| Compound | Symmetry | Theory | Remark | Result |
|---|---|---|---|---|
| AuVHf₂N | #123 | r2SCAN meta-GGA | - | formation energy -1.0 eV/atom |
| Y₄LaTe₆ | #63 | r2SCAN+rVV10 | - | mean Bader basin volume (La) 23.8 Å³; mean Bader basin volume (Y) 17.0 Å³; mean Bader basin volume (Te) 41.7 Å³ |
| RhBr₃ (rhodium(III) bromide) | #163 | r2SCAN+rVV10 | - | electron effective mass 2.80 m_e |
| AlVO₄ (aluminum vanadate) | #82 | r2SCAN meta-GGA | - | bulk modulus 8 GPa |
| Rh₆CaGe₃Si | #187 | r2SCAN meta-GGA | metallic, and in good metals electrons carry most of the heat | bulk over shear modulus 2.24; longitudinal sound speed 5.80 km/s; transverse sound speed 3.07 km/s; mean sound speed 3.43 km/s; Debye temperature 413 K; minimum lattice thermal conductivity 1.1 W/(m K) |
| Hf₂SbAs | #194 | r2SCAN meta-GGA | - | volume 22 Å³/atom |
| CuC₁₀N₃H₉Cl₂ | #5 | r2SCAN+rVV10 | - | other spins edge below the valence band top 0.02 eV; other spins edge above the conduction band bottom 2.01 eV |
| EuLiBr₄ | #88 | r2SCAN+rVV10 | - | field gradient Vzz (Li) 0.07 ×10²¹ V/m²; field gradient's asymmetry (Li) 0.00; quadrupole coupling size (Li) 0.064 MHz; highest NQR line (Li) 0.032 MHz; field gradient Vzz (Br) -9.75 ×10²¹ V/m²; field gradient's asymmetry (Br) 0.63 |
| V₄AmCe₃O₁₆ | #115 | r2SCAN+U | - | states at the Fermi level per eV per atom of its element (Ce 5d) 0.006; states at the Fermi level per eV per atom of its element (Ce 4f) 2.16; states at the Fermi level per eV per atom of its element (Am 6d) 0.038; states at the Fermi level per eV per atom of its element (Am 5f) 4.16; states at the Fermi level per eV per atom of its element (V 3d) 0.058; states at the Fermi level per eV per atom of its element (O 2p) 0.019 |
| TaFrBr₆ | #15 | r2SCAN+rVV10 shifted to the HSE06 gap | - | refractive index at 589 nm (nearly perpendicular to the ab plane) 2.26; refractive index at 589 nm (along b) 2.30; refractive index at 589 nm (at 8° from a) 2.32 |
| Zn₄HfY | #47 | r2SCAN meta-GGA | - | volume 18 Å³/atom |
| MnAg₂Se₃ | #15 | r2SCAN meta-GGA | - | resistivity times mean free path along worst axis 118 ×10⁻¹⁶ Ω m²; spin polarisation of current 26 % |
| In₄AgRh₃ | #166 | r2SCAN meta-GGA | - | permittivity at 633 nm (ε1) -2.7; permittivity at 633 nm (ε2) 10 |
| Ag₃LaCa₂ | #123 | r2SCAN meta-GGA | - | electrons per atom (filled shells, La 5d) 2.5; band centre from the Fermi level (filled shells, La 5d) -1.74 eV; electrons per atom (filled shells, La 4f) 0.1; band centre from the Fermi level (filled shells, La 4f) -1.58 eV; electrons per atom (filled shells, Ag 4d) 9.8; band centre from the Fermi level (filled shells, Ag 4d) -5.05 eV |
| ZnLiF₃ | #161 | HSE06 hybrid DFT | - | calculated band gap 7.0 eV |
| VO₃H | #11 | r2SCAN+rVV10 | - | electron mass (along b) 1.8 m_e; electron mass (along a) 2.7 m_e |
| CsErVBr6 | P312 | r2SCAN+U+rVV10 | 4f levels left out | calculated least direct gap 3.24 eV |
| ScKO₂ | #194 | HSE06 hybrid DFT | - | calculated least direct gap 6.03 eV; calculated band gap with spin-orbit coupling 5.46 eV |
| Zn₁₂Pd₅La₂ | #166 | r2SCAN meta-GGA | - | volume 17 Å³/atom |
| VHgAsO₆ | #149 | r2SCAN meta-GGA | - | electron density of states mass 1.4 m_e; effective density of conduction states at 300 K 4e+19 per cm³; distance to the next conduction band 0.78 eV; hole mass 1.0 m_e; hole density of states mass 1.6 m_e; effective density of valence states at 300 K 5.3e+19 per cm³ |
| La6FeNi2 | P21/c | r2SCAN meta-GGA | - | mean Bader basin volume (La) 30.3 Å³; mean Bader basin volume (Fe) 22.4 Å³; mean Bader basin volume (Ni) 27.4 Å³ |
| Sc₅YSe₆ | #12 | r2SCAN meta-GGA | - | reflectance (450 nm) 7 %; reflectance (550 nm) 41 %; reflectance (633 nm) 64 %; reflectance (650 nm) 67 % |
| AgPt₆Ni | #123 | r2SCAN meta-GGA | - | mean Bader charge (Ni) 0.59 e; mean Bader charge (Pt) -0.15 e; mean Bader charge (Ag) 0.33 e |
| Cd₂PdMg₆ | #189 | r2SCAN meta-GGA | - | resistivity times mean free path along worst axis 14.9 ×10⁻¹⁶ Ω m² |